Computed values

chalcopyrite CdSiAs2, temperature: 600, bands: hse06, doping: 20 by Boltzmann transport with scattering in proportion to the density of states (r2SCAN's bands fitted to HSE06's, with spin-orbit coupling) => n-type Seebeck coefficient S (n = 10²⁰ cm⁻³, T = 600 K, scattering rate ∝ DOS) -56 μV/K, p-type Seebeck coefficient S (10²⁰ cm⁻³, 600 K, DOS-proportional scattering) 56 μV/K
PbSb2Te4 (space group R-3m), temperature: 600, bands: hse06, doping: 20 by Boltzmann transport with scattering in proportion to the density of states (r2SCAN's bands fitted to HSE06's, with spin-orbit coupling) => n-type Seebeck coefficient S (n = 10²⁰ cm⁻³, T = 600 K, scattering rate ∝ DOS) -15 μV/K, p-type Seebeck coefficient S (10²⁰ cm⁻³, 600 K, DOS-proportional scattering) 11 μV/K